First-principles data

gaseous Mo(acac), name: (acetylacetonato)molybdenum | G0W0@ωB97X-D3(BJ)//ωB97X-D3(BJ) (remark: not checked against measurements; a ground state's spin is unsure) | binding energy of occupied level 1, counted from the highest, with levels of like energy grouped 5.8 eV | binding energy of occupied level 2, counted from the highest, with levels of like energy grouped 7.8 eV | binding energy of occupied level 3, counted from the highest, with levels of like energy grouped 8.1 eV | binding energy of occupied level 4, counted from the highest, with levels of like energy grouped 9.0 eV | binding energy of occupied level 5, counted from the highest, with levels of like energy grouped 9.3 eV | binding energy of occupied level 6, counted from the highest, with levels of like energy grouped 10.2 eV
monoclinic HfO2 in No. 14, defect pair of an O vacancy and Sr at the Hf position, at the O site with 3 Hf neighbors (average distance 2.08 Å), spin moment 0 μB in the 0 charge state and 1 μB in the -1 charge state | DD-r²SCAN (remark: the host also self-traps holes; such barriers missed their lab check, and real ones can be far lower) | Marcus barrier for hole capture in charge state -1 2.07 eV
ordered GeSe0.75S0.25 in No. 2, Si at the S position, ordered phase of the alloy | r²SCAN+rVV10 with HSE06 band edges | (-2/0) thermodynamic transition level above the valence band edge 0.52 eV | (-2/0) thermodynamic transition level below the conduction band edge 0.93 eV
HCO adsorbed on (CH3)3CN-precovered Mo(110) with 2.9 (CH3)3CN per nm², surface cell area 1.75 nm² | rev-vdW-DF2 | Bader charge on the adsorbate (net) -1.19 e | adsorption-induced work function change 0.08 eV | highest harmonic wavenumber of the adsorbate 2937 cm⁻¹
CuI in No. 216, tensile loading in the [110] direction, uniaxial stress state | r2SCAN meta-GGA | interatomic distance of the most elongated Cu-I neighbor pair at 12.5% strain in tension 2.706 Å | interatomic distance of the most elongated Cu-I neighbor pair at 15% strain in tension 2.739 Å
amorphous oxide of Ga and Zn in the atomic ratio 2:1, O atom (bonded to 2 Ga and 1 Zn at 1.83 to 2.00 Å), pristine, quenched model 5 | r2SCAN meta-GGA (remark: such values missed their lab check; a learned potential made the glass) | oxygen-17 quadrupolar coupling C_Q 5.14 MHz | EFG tensor asymmetry 0.69
NbN in No. 225, under (001)[100] shear, all other stress components relaxed | r2SCAN meta-GGA (remark: in r2SCAN the structure is unstable, or nearly so, even before it's strained) | ε⊥ (normal to the slip plane) at shear strain γ = 1.4% 0.0 % | ε⊥ (normal to the slip plane) at shear strain γ = 3.5% 0.0 % | ε⊥ (normal to the slip plane) at shear strain γ = 7% 0.0 % | ε⊥ (normal to the slip plane) at shear strain γ = 8.8% 0.1 % | ε⊥ (normal to the slip plane) at shear strain γ = 10.5% 0.1 % | ε⊥ (normal to the slip plane) at shear strain γ = 11% 0.1 %
amorphous indium gallium zinc oxide with an atomic ratio of In:Ga:Zn = 2:1:3, O atom (bonded to 2 In and 1 Zn; 3.12 Å from the defect) at an O vacancy (charge +2; the missing O was bonded to 2 In and 1 Zn; nearest metals Zn at 2.1 Å, In at 2.4 Å, In at 2.8 Å, Zn at 3.1 Å and Zn at 3.1 Å) | LAK on r²SCAN geometries (remark: such values missed their lab check; a learned potential made the glass; includes a lasting rearrangement of the glass) | oxygen-17 quadrupolar coupling C_Q 4.83 MHz
reaction Si3H8* → SiH3SiH2* + SiH3* on Si-terminated tetragonal MoSi2(112) precovered with 8.1 Cl per nm², surface cell area 1.24 nm² | harmonic transition-state theory on r²SCAN+rVV10//rev-vdW-DF2 (remark: the same calculation in rev-vdW-DF2 missed its lab check on clean surfaces' barriers; the surface itself rearranges; the layer has a lower arrangement that the search missed; the layer rearranges into a higher form than its reference, and a lower one may exist; may include a further rebuilding of the surface; DFT didn't follow the whole path) | log₁₀ of the forward rate constant kf (s⁻¹) at 200 °C -19.2 | log₁₀ of the forward rate constant kf (s⁻¹) at 300 °C -13.8 | log₁₀ of the forward rate constant kf (s⁻¹) at 400 °C -10.0
amorphous In-Ga-Zn oxide (In:Ga:Zn = 1:4:1), O atom (bonded to 2 Ga and 1 Zn; 3.55 Å from the defect) at interstitial H (charge +1; as a hydroxyl; nearest metals Ga at 2.3 Å, Zn at 2.3 Å, Ga at 2.4 Å, Ga at 2.5 Å and In at 2.8 Å) | r2SCAN meta-GGA (remark: not checked against measurements; a learned potential made the glass; without the cell's charged background, about 0.2 eV higher per unit of positive charge; with the core hole its sign may differ) | O 1s XPS binding energy shift (initial-state approximation) referenced to the mean of all O sites in the defect-free film 0.38 eV | initial-state chemical shift of the O 1s XPS binding energy from the same atom's defect-free value 0.12 eV
(100)-oriented δ-ZnCl2 surface, reaction Zn* + 2 Cl* + 2 H(Me2amd)(g) → Zn vacancy + Zn(Me2amd)2(g) + 2 HCl(g) (Me2amd = N,N'-dimethylacetamidinate) at a top Zn atom (originally bonded to 4 Cl), 1.82 nm² surface cell | RPBE//r²SCAN+rVV10 (remark: r2SCAN+rVV10 missed its lab check on which materials etch) | ΔE_rxn per atom removed (overall reaction) 2.72 eV
aqueous cleavage of the Ge-Ge bond of Ge(OH)2-Ge on an edge of a ten-atom cage cut from germanium and capped with H, as on a (100) face (a cluster model of germanium) by F⁻, microsolvated by 3 extra waters, 1 mol/L etchant, associative route | LC-ωPBE-D3(BJ)/SMD//B3LYP-D4 (remark: this method missed its lab check; the change with temperature is unreliable; ωB97M-V's barriers for Ge and SiGe are far above those from measured etch rates) | log10(k_Eyring/s⁻¹) per bond at 80 °C with 1 mol/L etchant -9.3
4H-SiC(0001) with a monolayer of OH bonded atop the surface Si atoms, one per Si, reaction O-H* + ZnEt2 → O-ZnEt* + C2H6 (first ligand exchange), 0.98 nm² supercell | r²SCAN+rVV10 (remark: not checked against measurements; on the hexagonally stacked one of this polytype's two terraces) | pre-reaction adsorption energy (negative = energetically favorable) -0.52 eV | reaction energy after byproduct desorption, relative to the separated reactants -1.79 eV | reaction energy ΔEr before product desorption, referenced to the separated reactants -2.07 eV | desorption energy of the gaseous byproduct 0.28 eV
manganese substituted on a Ti site at the CSL interface between C54-type TiSi2(001) and Si-terminated 3C-SiC(111), one solute atom in 0.59 nm², cells matched 3:7 at the surfaces, in-plane twist 10.7°, SiC strains 1.6% and 1%, abc setting ordered shortest to longest | r2SCAN meta-GGA (remark: this method missed its lab check; an idealized interface, with no sites tried inside the SiC; includes a transfer of charge that parted faces wouldn't have) | solute-induced change in the work of separation per solute atom in the Rice-Wang model, solute on the SiC side after fracture (negative = embrittling) 0.97 eV | ΔW_sep (solute on the SiC fracture surface) 0.26 J/m²
O_i in a-In-Ga-Zn-O (In:Ga:Zn = 4:2:3), averaged over sites | HSE06 + transition-state theory with r²SCAN prefactors (remark: a learned potential made the glass; not checked against measurements; it may sooner change its charge at most sites; a lower hop is often missed) | lg of the lowest-barrier O-O bond exchange rate to another O pair in s⁻¹, charge 0, at 100 °C -5.2 | lg of the lowest-barrier O-O bond exchange rate to another O pair in s⁻¹, charge 0, at 250 °C 0.0 | lg of the lowest-barrier O-O bond exchange rate to another O pair in s⁻¹, charge 0, at 400 °C 2.9
isolated slab with 6 metal-atom layers built from bulk ferroelectric Pca21 ZrO2 in the (100) orientation, bulk P along [001], NH3 surface density of 2 per 26 Å² on each of the two faces | r²SCAN on r²SCAN+rVV10 geometries (remark: not checked against measurements; the bare film is only metastable) | binding energy per adsorbed NH3 relative to the pristine film (negative for favorable binding) -0.822 eV
Si(110) surface with each topmost Si atom bonded to one H atom, etch step (*Si)(*SiH)SiF2 + F2(g) → (*SiH)SiF3 + *SiF (F2 breaking the Si-Si back bond; once the site has reacted with 1 HF), 1.25 nm² surface cell | r²SCAN+rVV10 (remark: its k-points omit Γ, so the gap may be too wide) | calculated thin-slab energy gap before the reaction step, taking surface states into account 2.05 eV | calculated band gap Eg of the thin slab after reaction (surface states included, any gas-phase product removed) 2.08 eV
α-cristobalite SiO2(101) with a single-silanol density of 4.9 nm⁻², reaction O-Si(OMe)3* + H2O → O-Si(OH)(OMe)2* + MeOH (co-reactant's ligand exchange; following O-H* + Si(OMe)4 → O-Si(OMe)3* + MeOH; the grafted Si is bonded to one O of the surface), 1.63 nm² supercell | r²SCAN+rVV10 | outward dipole moment change Δμ per cell after the reaction step, relative to the surface before it, excluding any gas-phase product -0.11 e Å
amorphous oxide of In and Zn in the atomic ratio 1:2, O atom (bonded to 1 In and 2 Zn; 3.84 Å from the defect) at interstitial H (charge -1; as H on metal; nearest metals Zn at 1.6 Å, In at 1.8 Å, Zn at 2.4 Å, Zn at 2.9 Å and Zn at 3.1 Å) | r2SCAN meta-GGA (remark: not checked against measurements; a learned potential made the glass; usually not the lowest form at this charge; without the cell's charged background, about 0.2 eV higher per unit of positive charge; with the core hole its sign may differ) | O 1s XPS binding energy shift (initial-state approximation) referenced to the mean of all O sites in the defect-free film -0.60 eV | initial-state chemical shift of the O 1s XPS binding energy from the same atom's defect-free value -0.02 eV
TiF4* dissociation to TiF3* + F* over H-precovered (17.6 nm⁻²), Si-terminated C54-TiSi2(111), surface cell area 1.36 nm² | rev-vdW-DF2 (remark: this method missed its lab check on clean surfaces' barriers; the layer has a lower arrangement that the search missed; the surface itself rearranges; the layer rearranges into a higher form than its reference, and a lower one may exist; the search may have missed a lower arrangement of the layer; may include a further rebuilding of the surface) | saddle-point energy with respect to the gaseous reactant 0.67 eV | coverage-induced shift of the transition-state energy from its clean-surface value, both relative to the gas phase 0.72 eV
ClO⁻-mediated Si–H bond oxidation of the SiGe model cluster SiH2(GeH3)–H in aqueous solution, stepwise oxidative pathway, 1 M etchant, 3 added explicit waters | DLPNO-CCSD(T)/CBS//B3LYP-D4 plus ωB97M-V/SMD solvation (remark: this method missed its lab check; only the oxidant's O transfer was searched, and its Cl transfer may be much faster) | Gibbs free energy barrier at 25 °C (largest rise from the reactants or any preceding minimum) 81.6 kJ mol⁻¹ | log10(k_Eyring/s⁻¹) per bond at 25 °C with 1 mol/L etchant -1.5
Si–Si bond-breaking reaction of NH4⁺/F⁻ with SiH2F-SiH3, a cluster model for silicon, in water, 3 extra explicit H2O, [preassociated etchant] = 1 M, associative mechanism | LC-ωPBE-D3(BJ)/SMD//B3LYP-D4 (remark: this method missed its lab check) | Gibbs free energy barrier at 25 °C (largest rise from the reactants or any preceding minimum) 80.6 kJ mol⁻¹ | lg(k/s⁻¹) per bond from Eyring theory at 25 °C and c(preassociated etchant) = 1 mol/L -1.3
bare Cu(111), C atom (in C6H5CoO; bonded to H, 2 C and Co; one of 5 alike) of the adsorbed product of the step CoCp(CO)2 → Co(C5H5)(CO)* + CO*, coverage 1.14 per nm² | r²SCAN ΔSCF on r²SCAN+rVV10 geometries (remark: its lab check passed, but had no case like this; not fully relaxed in its magnetic state; the product may have lower forms) | binding energy of the C 1s photoemission line (zero at the Fermi level, calibrated using one measured line) 284.32 eV
hexagonal La2O3 in P-3m1, N on O's site next to Y on La's site, charge 0, spin 1/2, on the O site with 6 La at a mean 2.73 Å, about Cs symmetry, nucleus: O with 4 La at 2.37 to 2.45 Å, 3.16 Å from the atom with the most spin | DD-PBE0 on HSE06 geometries | isotropic part of the ¹⁷O hyperfine tensor -1.29 MHz | ¹⁷O anisotropic hfi parameter (A∥ − a)/2 -1.64 MHz | ¹⁷O NQCC -0.53 MHz | spin density integrated over the atom's Voronoi cell 0.010 electrons